| crystal | symmetry | system | method | remark | result |
|---|---|---|---|---|---|
| the reaction Ni(iPr-amd)2(g) + 2/3 Si3H8(g) → NiSi2(s) + 2 CH3CH(CH3)NC(CH3)NC(CH3)CH3(g) + 11/3 H2(g) | - | iPr-amd: N,N'-diisopropylacetamidinate | rev-vdW-DF2 | this method missed its lab check, putting depositions too far uphill | electronic reaction energy -0.75 eV; reaction free energy with each gas at 1 bar (200 °C) -3.74 eV; reaction free energy with each gas at 1 bar (300 °C) -4.27 eV; reaction free energy with each gas at 1 bar (400 °C) -4.80 eV |
| SiO$_{2}$ on (110)-oriented Si | - | O atom (bonded to 2 Si at 1.61 to 1.65 Å with an angle of 135°; 3.3 Å from the defect's centre; 0.5 Å into the amorphous SiO2 from the interface) at a Si dangling bond (backed by three Si, a centre of the Pb family) (charge 0; spin moment 1 μB; 1.0 Å into the Si from the interface) in a stack | PBEsol ΔSCF on HSE06 geometries | atoms' shifts narrowly missed their lab check; one small model of the interface | initial-state part of the O 1s shift (relative to the mean line inside the amorphous SiO2 without the defect) 0.03 eV; final-state (screening) part of the O 1s shift (relative to the mean line inside the amorphous SiO2 without the defect) -1.06 eV |
| the reaction SiBrI* → SiI* + Br* on Si-terminated TiSi(210) (axes b < c < a) | - | - | rev-vdW-DF2 | - | Br-Si distance in the transition state (breaking bond) 3.16 Å; magnitude of the transition state's imaginary frequency (rigid slab) 79 cm-1; net Bader charge on the adsorbate in the transition state -0.75 e; zero-point correction to the forward barrier -0.01 eV |
| rupture of the Si–N linkage upon NH$_{2}$O⁻ attack on SiF$_{3}$–N(SiH$_{3}$)$_{2}$ (a molecular model of silicon nitride) in aqueous media | - | 1 M etchant, 3 more waters treated explicitly, associative channel | PBE0-D3(BJ)/SMD//B3LYP-D4 | this method missed its lab check | Gibbs energy of the fourth transition state relative to the separated reactants (Si-O forms, 25 °C) -31.8 kJ/mol; Gibbs energy of the fourth intermediate relative to the separated reactants (adduct, 25 °C) -54.7 kJ/mol; Gibbs energy of the fifth transition state relative to the separated reactants (H transfer, 25 °C) -45.6 kJ/mol; Gibbs energy of the fifth intermediate relative to the separated reactants (adduct, 25 °C) -52.2 kJ/mol; Gibbs energy of the product complex relative to the separated reactants (25 °C) -86.8 kJ/mol |
| CH$_{3}$CH$_{2}$CH$_{2}$CH$_{3}$/Ni(111) adsorption system | - | - | RPBE//rev-vdW-DF2 | the same calculation in rev-vdW-DF2 missed its lab check | adsorption energy (negative if bound) 0.32 eV; formation energy (against CH4(g) and H2(g)) 2.70 eV |
| cubic metallic silver (Ag) | No. 225 | O interstitial at the (111) intrinsic stacking fault | PBEsol on rescaled r2SCAN geometries (VASP) | not checked against measurements | segregation energy (on the lowest site in the fault, negative if bound) -0.208 eV |
| Al$_{2}$O$_{3}$ on the In-terminated InP(001) surface | - | O atom (bonded to 1 Al at 1.75 Å and 2 In at 2.05 to 2.09 Å; 0.3 Å into the InP from the interface) in a stack | PBEsol ΔSCF on HSE06 geometries | atoms' shifts narrowly missed their lab check; one small model of the interface; includes this model's interface dipole | core-level O 1s binding-energy shift (relative to the mean line inside the amorphous Al2O3) -0.78 eV; initial-state part of the O 1s shift (relative to the mean line inside the amorphous Al2O3) 0.25 eV; final-state (screening) part of the O 1s shift (relative to the mean line inside the amorphous Al2O3) -1.03 eV |
| CCHCH$_{2}$CC* → CCH$_{2}$CHC* + C* on Ir(111) | - | - | harmonic transition-state theory on r2SCAN+rVV10//rev-vdW-DF2 | the same calculation in rev-vdW-DF2 missed its lab check on barriers | log10 of the forward rate constant in s⁻¹ (200 °C) -0.7; log10 of the forward rate constant in s⁻¹ (300 °C) 1.7; log10 of the forward rate constant in s⁻¹ (400 °C) 3.3; log10 of the backward rate constant in s⁻¹ (300 °C, per site at unit coverages) -1.4 |
| H-covered Si(001)-(2×1) having one Sn atom as the nearest non-bonded neighbour of the reaction site among equivalent top-layer sites | - | reaction H* + H* → H2(g) (recombinative desorption) at neighbouring atoms of two dimers in one row (Si-H and Si-H), 2.36 nm² surface cell | transition-state theory on rev-vdW-DF2//r2SCAN+rVV10 | r2SCAN+rVV10 missed its lab check on barriers | log10 of the rate constant of crossing the barrier in s⁻¹ (400 °C) -1.1; log10 of the rate constant of crossing the barrier in s⁻¹ (600 °C) 2.4; log10 of the rate constant of crossing the barrier in s⁻¹ (800 °C) 4.6; log10 of the rate constant of crossing the barrier in s⁻¹ (1000 °C) 6.1 |
| Re(0001) with 1.0×10¹⁴ cm⁻² Br adsorbed on the terrace | - | etch step *ReBr + *Br → ReBr2(g) (the Re is an adatom, and takes Br from the terrace), 1.05 nm² surface cell | transition-state theory on rev-vdW-DF2//r2SCAN+rVV10 | not checked against measurements; a higher saddle may lie on the way; the products lie above the transition state | log10 of the rate constant of crossing the barrier in s⁻¹ (25 °C) 0.9; log10 of the rate constant of crossing the barrier in s⁻¹ (250 °C) 6.0; log10 of the rate constant of crossing the barrier in s⁻¹ (600 °C) 8.7 |
| isolated neutral Ba–Bi atom pair | - | lowest unrestricted SCF solution located | scalar-relativistic ωB97M-V | unlike r2SCAN's | net number of unpaired spins (0.7 Å apart) 3 |
| aluminium nitride (AlN) | - | C$_{\mathrm{i}}$, charge state +2 | DFT-HSE06 | from a small supercell, whose images affect the defect strongly; rough, as a distortion around the defect is nearly unstable | stretching force constant between C and N (the nearest N) 111.1 eV/Å²; stretching force constant between C and Al (the nearest Al) 14.9 eV/Å²; stretching force constant between C and Al (the 2nd to 3rd nearest Al) 2.7 eV/Å² |
| exit-channel complex of the gas-phase ScCl$_{3}$ + AlI$_{3}$ → ScCl$_{2}$I + AlClI$_{2}$ ligand exchange | - | singlet state | r2SCAN-D4//ωB97X-D3(BJ) | not checked against measurements | enthalpy at 298 K relative to the separated reactants -154.5 kJ/mol |
| interstitial molecular N$_{2}$ in amorphous indium gallium oxide (In:Ga = 2:1) | - | void-adjacent site where it sits as molecular N$_{2}$ in charge state 0, one N bonded to In at 2.58 Å and the other to no metal, E$_{F}$ at the CBM, relative to N$_{2}$ gas | HSE06 (relaxed in HSE06) | a learned potential made the glass; not checked against measurements; without dispersion; one site in one model; includes a lasting rearrangement of the glass | formation energy (charge 0) 1.06 eV |
| amorphous oxide with a metal composition of In:Ga:Zn = 1:4:1 | - | O atom (bonded to 2 Ga and 1 Zn; 3.52 Å from the defect) at interstitial H (charge +1; as a hydroxyl; nearest metals Ga at 2.5 Å, Ga at 2.5 Å, Ga at 2.7 Å, Ga at 2.7 Å and Ga at 2.8 Å) | DFT-r2SCAN | not checked against measurements; a learned potential made the glass; without the cell's charged background, about 0.2 eV higher per unit of positive charge; with the core hole its sign may differ | initial-state O 1s binding-energy shift (relative to its element's mean in the defect-free film) 0.09 eV; initial-state O 1s binding-energy shift (relative to the same atom without the defect) 0.07 eV |
| gas-phase dissociative electron attachment e⁻ + Zr(NMe2)(OH) → Zr(NMe2)⁻ + OH | - | - | ωB97M-V//ωB97X-D3(BJ) | not checked against measurements; a ground state's spin is unsure; spin-contaminated | thermochemical threshold energy at 0 K 5.01 eV |
| bare TiN(100) | - | MoCl5 adsorbed on a full inhibitor layer of butyltrihydroxysilane (bound by Si(nBu)(OH)3 → SiC4H11O3* + ½ H2; 5.6 per nm²), 1.78 nm² cell | r2SCAN+rVV10 | not checked against measurements; the adsorbed precursor is ionized, so this holds only at about one per cell | molecular adsorption energy (negative if bound) -0.95 eV |
| gaseous (CF3CO)2O⁺ | - | doublet, cation of: trifluoroacetic anhydride | ωB97X-D3(BJ) | - | highest Hirshfeld spin population on one F atom 0.01; lowest Hirshfeld spin population on one C atom 0.00; highest Hirshfeld spin population on one C atom 0.04; lowest Hirshfeld spin population on one O atom 0.03; highest Hirshfeld spin population on one O atom 0.42 |
| adsorbate-free CoSi$_{2}$(111) cut to expose an intact Si-Co-Si sandwich layer | - | C atom (bonded to O and 2 C, and to Co of the surface) of intact adsorbed hexafluoroacetylacetone (enol), coverage = 0.91/nm2 | PBEsol ΔSCF on r2SCAN+rVV10 geometries | its lab check passed, but had no case like this | core-level C 1s binding energy (from the Fermi level, calibrated to one measured line) 285.91 eV |
| the reaction CH2C(C)CH2* → CH2C(C)CH* + H* on Si-terminated tetragonal MoSi2(112) | - | - | RPBE//rev-vdW-DF2 | the surface itself rearranges | activation barrier from the adsorbed reactant 1.52 eV |
| Si-Cl cleavage by H2O(l) in SiCl$_{2}$(OH)-Cl | - | extra explicit H2O: 3, medium: pure water, mechanism: associative | ωB97M-V/SMD//B3LYP-D4 | this method missed its lab check | Gibbs energy of the reactant complex relative to the separated reactants (25 °C) 9.2 kJ/mol; Gibbs energy of the first transition state relative to the separated reactants (Si-O forms, 25 °C) 33.8 kJ/mol; Gibbs energy of the first intermediate relative to the separated reactants (adduct, 25 °C) 18.7 kJ/mol; Gibbs energy of the second intermediate relative to the separated reactants (adduct, 25 °C) 4.7 kJ/mol; Gibbs energy of the third transition state relative to the separated reactants (Si-Cl breaks, 25 °C) 5.9 kJ/mol; Gibbs energy of the product complex relative to the separated reactants (25 °C) -32.8 kJ/mol |
| Si(100)-(2×1) with two F atoms per dimer, one at each end | - | intact adsorbed SiMe3(NMe2), coverage = 0.85/nm2 | r2SCAN on r2SCAN+rVV10 geometries | - | shift of the vacuum level by the adsorbate (relative to the adsorbate-free surface) -1.77 eV |
| formation of the NH$_{3}$⁺/NbF$_{5}$⁻ ion pair in electron collisions with free NbF$_{5}$(NH$_{3}$) molecules | - | - | PBE0-D3(BJ)//ωB97X-D3(BJ) | not checked against measurements | thermochemical threshold energy at 0 K 9.36 eV |
| Sc,Ta-codoped polar orthorhombic ZrO$_{2}$ (Pca2₁) with 3.12% Sc and 3.12% Ta on the cation sites | - | no applied stress, one SQS realization with cell contents Zr$_{30}$ScTaO$_{64}$ | r2SCAN+rVV10 | - | effective coordination number of Sc 6.7; mean bond length of Sc 2.164 Å; effective coordination number of Zr 6.7; mean bond length of Zr 2.145 Å; effective coordination number of Ta 6.6; mean bond length of Ta 2.045 Å |